PtPdTe₂SeS (Pm, no. 6), 2 + 2 superlattice
functional: PBE+D3(BJ)
atomic volume: 20.7 Å³ per atom

In2IBr (C2/m), 2 + 2 superlattice
functional: PET-OMat-S+D3(BJ) (machine-learned potential)
atomic volume: 33.7 Å³ per atom

Al2AsP (P3m1), 3 + 3 superlattice
functional: PBEsol
atomic volume: 21.7 Å³ per atom

Mn₂SbAs (P-6m2, no. 187), 1 + 1 superlattice
functional: MACE-MPA-0 (machine-learned potential)
atomic volume: 18.2 Å³ per atom